DFT results

Compound  Space group  System  Theory  Remark  Result
γ-InSe (R3m) doped with Cl on 3.12% of the Se sites (5.3×10²⁰ cm⁻³)  -  bulk layered crystal, charge-neutral dopants in a periodic supercell, site adjacent to 3 In (upper half of its layer in z), lattice of the undoped host from r2SCAN+rVV10, spin-orbit omitted  LAK on r2SCAN+rVV10 geometries  not checked against measurements; the sampled k-points may miss some valleys  EF − E_CBM of the pure host at equal electron concentration with a homogeneous compensating background charge 0.650 eV
non-crystalline Ga-Zn oxide of metal composition Ga:Zn = 1:5  -  O atom (bonded to 1 Ga and 3 Zn; 3.56 Å from the defect) at an O vacancy holding one H (charge -1; as H on metal; the missing O was bonded to 2 Ga and 1 Zn; nearest metals Ga at 1.4 Å, Ga at 1.6 Å, Zn at 1.7 Å, Zn at 3.2 Å and Zn at 3.3 Å)  DFT (r2SCAN)  not checked against measurements; a learned potential made the glass; it may ionize in a larger cell; metals trap two of the electrons, and in HSE06 such forms are almost never as stable as charge +1; without the cell's charged background, about 0.2 eV higher per unit of positive charge; with the core hole its sign may differ  initial-state O 1s core-level shift (CLS) from the mean O binding energy in the defect-free film 0.62 eV; defect-induced initial-state shift in the O 1s binding energy of the same atom 0.05 eV
NiAl  Pm-3m  calcium diffusion by exchange with a vacancy, starting from Ca_Ni + V_Ni, lowest-energy pair with Ca moved to the Al site  PBEsol on r2SCAN geometries  not checked against measurements; a lower resting form in this method isn't counted; an upper bound; activation energies built on it missed their lab check  3D migration barrier 2.65 eV; highest transition-state energy among the impurity hops, referenced to the ground-state impurity–vacancy complex 0.65 eV
interstitially incorporated Si in amorphous Ni55W45  -  atom relaxed after insertion at the largest voids, unweighted mean over sites  DFT (r2SCAN)  a learned potential made the glass  Bader partial charge of silicon at rest, not at the saddle point 0.14 e; atomic volume of Si at its relaxed site from Bader analysis 11.2 Å3; magnetic moment of Si at rest 0 μ_B; first-neighbour distance of the Si atom at its local energy minimum 2.18 Å
bare AlN(10-10) surface  -  Cl atom (in Cl4Ta; bonded to Ta) of reacted TaCl5 (split into Cl4Ta (on Al and N) and Cl (on Al)), adsorbate coverage of 1.08 per nm²  HSE06 ΔSCF on r2SCAN+rVV10 geometries  its lab check passed, but had no case like this; other products may be lower  EB(Cl 2p3/2) (adsorbate-free surface E_vac = 0, calibrated to one experimental line) 203.42 eV
reaction Ru(dmbd)(CO)3* → Ru(CO)3* + dmbd* on Al-terminated RuAl(100) precovered with 14.9 Al per nm²  -  1.61 nm² cell, dmbd: 2,3-dimethylbutadiene  rev-vdW-DF2  this method missed its lab check on clean surfaces' barriers; the barrier may be far too high, as the path may not begin at the reactant's lowest pose; the layer is metastable; only an estimate, as no saddle converged; the clean surface's value is doubtful; further bonds break past the saddle; it binds differently on the clean surface  change in apparent activation energy relative to the clean surface, both measured from the gas phase 0.13 eV
H-transfer step from adsorbed Ir(CH2CHCH2)3 to the Ir(111) surface, Ir(CH2CHCH2)3* → Ir(CH2CHCH2)2(CH2CHCH)* + H*  -  -  RPBE//rev-vdW-DF2  -  apparent activation energy relative to the gas-phase reactant 0.90 eV
InAl3P4  P-43m  interstitial tungsten atom (W_i), ordered alloy  r2SCAN with HSE06 band edges  a lower state may be missing  ZPL energy for hole capture by the 0 charge state 1.32 eV; dFC (hole capture, initial charge state 0) 0.18 eV; average phonon energy for hole capture in charge state 0 38 meV; Huang–Rhys factor S (lower bound, hole capture, q = 0) 4.6; ΔEb (classical, nonradiative hole capture, q = 0) 1.84 eV; luminescence band width at room temperature for capture of a hole by the defect with charge 0 0.24 eV
MoO2Br2* → MoOBr2* + O* on Mo(110) already carrying 10.7 × 10¹⁴ NH/cm²  -  A = 1.12 nm²  rev-vdW-DF2  this method missed its lab check on clean surfaces' barriers; the barrier may be far too high, as the path may not begin at the reactant's lowest pose; the layer rearranges into a higher form than its reference, and a lower one may exist  apparent activation energy relative to the gas-phase reactant -1.81 eV; change in apparent activation energy relative to the clean surface, both measured from the gas phase 3.27 eV
non-crystalline In-Ga oxide of metal composition In:Ga = 1:2  -  O atom (bonded to 1 In and 2 Ga; 3.08 Å from the defect) at interstitial H (charge -1; as a hydroxyl; nearest metals Ga at 2.5 Å, Ga at 2.6 Å, In at 2.7 Å, In at 3.2 Å and Ga at 3.2 Å)  DFT (r2SCAN)  not checked against measurements; a learned potential made the glass; metals trap two of the electrons, and in HSE06 such forms are almost never as stable as charge +1; without the cell's charged background, about 0.2 eV higher per unit of positive charge; with the core hole its sign may differ  initial-state O 1s core-level shift (CLS) from the mean O binding energy in the defect-free film 0.52 eV; defect-induced initial-state shift in the O 1s binding energy of the same atom -0.30 eV
H/4H-SiC(0001) at a coverage of one H on every surface Si site  -  etch step (*C)2Si(OH)2 + H2O(g) + H2O(g) → (*C)Si(OH)3 + *CH + H2O(g) (H2O breaking the Si-C back bond, with a second H2O as the proton's relay; once the site has reacted with 1 H2O), in-plane cell area of 0.98 nm²  RPBE//r2SCAN+rVV10  not checked against measurements; on the hexagonally stacked one of this polytype's two terraces  coadsorption energy E_coads of both reactant molecules (negative = bound) -0.43 eV; E_rxn (non-interacting products minus non-interacting reactants) -0.04 eV; reaction energy before product desorption (relative to isolated reactants) -0.22 eV; desorption energy of the gas-phase product 0.17 eV
SiO2(101) (α-cristobalite, 4.9 single silanols/nm²)  -  band of the O-H stretch of OH bonded to Si (one mode per cell) at the reacting site after the step Mg-O-H* + HfCl4 → Mg-O-HfCl3* + HCl (earlier: MgCp2 binds at O-H and loses Cp as CpH, then H2O replaces the grafted group's Cp with OH, releasing CpH), simulation cell of 1.6 nm²  r2SCAN+rVV10  such values missed their lab check in r2SCAN+rVV10; the product may have lower forms  vibrational frequency in the harmonic approximation 3835 cm⁻¹; anharmonic frequency (Morse estimate) 3650 cm⁻¹; harmonic frequency with H replaced by D 2793 cm⁻¹
the aqueous half-reaction [VOF(OH)(H2O)3] + e⁻ ⇌ [VF(OH)3(H2O)2]⁻  -  -  ωB97M-V/SMD//B3LYP-D4 with 12 explicit outer waters  the method's mean absolute error on like measurements is 0.19 V; a structure keeps a stray imaginary mode  standard half-cell reduction potential versus SHE 0.05 V
the gas-phase reaction WCl5 + cyclo[OSiH2OSiH2OSiH2OSiH2] → W(OSiH2OSiH2OSiH2OSiH2Cl)Cl4  -  second reactant: a molecular model of a siloxane ring of four Si; surface modeled: silica  ωB97M-V//ωB97X-D3(BJ) (ωB97X-V for some structures)  not checked against measurements; strong spin-orbit coupling is left out  enthalpic barrier at 298 K from infinitely separated reactants along the doublet reaction path 18.9 kJ/mol
Ga on Si's site near the interface of Si3N4 on the polar faces of Al0.25Ga0.75N  -  2.8 Å into the amorphous Si3N4 from interface 2, the N face, (000-1), of Al0.25Ga0.75N against Si3N4, at a site bonded to 4 N  hybrid DFT (HSE06)  one site in one model; a metastable level; involves a charge at which the stack's own anions bond to each other; not converged with the cell's size; this method missed its lab check  +1/0 trap level above the Al0.25Ga0.75N valence band edge 2.19 eV; Ec − E(+1/0), Al0.25Ga0.75N 1.53 eV; defect level (+1/0) above EV of a-Si3N4 1.59 eV; depth of the (+1/0) defect level below the conduction band edge of amorphous Si3N4 2.85 eV
non-crystalline In-Ga oxide of metal composition In:Ga = 2:1  -  O atom (bonded to 2 In and 1 Ga at 1.82 to 2.14 Å), no defects, quench #5  r2SCAN with semicore states  such values missed their lab check; a learned potential made the glass  oxygen-17 quadrupolar coupling C_Q 4.95 MHz